DFT results

Q: What does ωB97M-V//PBE0-D3(BJ) give for gaseous NiCp2?
A: The ground-state multiplicity is 3.